Calculations on NaZnSeH (R-3m) with HSE06 yield a formation enthalpy of -0.67 eV/atom.

With HSE06, we obtain for LaNiO6Br (P312) (remark: not the ground state; doubtful: two programs disagree under PBEsol) a formation enthalpy of -1.10 eV/atom.